Formula, Case, Method, Remark, Result
"m-HfO2 (-101) slab in vacuum (P21/c, 3 cation layers)", adsorbate-free, r²SCAN+rVV10, "this method missed its lab check; the film left that phase as it relaxed, and what it became depends on the search", "Δd_1,2/d_bulk (cation layers counted from the surface, average of both surfaces) -15.4 %"
"m-ZrO2 (111) slab in vacuum (P21/c, 5 cation layers)", "both in-plane lattice parameters strained by -1.5%, bare faces", r²SCAN+rVV10, this method missed its lab check, "Δd_1,2/d_bulk (cation layers counted from the surface, average of both surfaces) 0.2 %; Δd_2,3/d_bulk (cation layers counted from the surface, average of both surfaces) 0.5 %"
"m-Hf0.5Zr0.5O2 (-111) slab in vacuum (P21/c, 5 cation layers)", "ordered in alternate Hf and Zr planes, 1×2 simulation cell, zero adsorbate coverage", r²SCAN+rVV10, this method missed its lab check, "Δd_1,2/d_bulk (cation layers counted from the surface, average of both surfaces) 0.5 %; Δd_2,3/d_bulk (cation layers counted from the surface, average of both surfaces) 0.2 %"